First-principles data

Q: What does ωB97X-D3(BJ) give for the reactant complex of the gas-phase abstraction WH2Cp2 + F → WHCp2 + HF (2S+1 = 2)?
A: The r_W–H (bond cleaved in the reaction) is 1.70 Å, the Mayer bond order for the tungsten–hydrogen bond that undergoes cleavage in the reaction is 0.90, the F-H bond distance (bond that forms during the reaction) is 2.38 Å and the Mayer bond order of the F–H bond formed in the reaction is 0.00.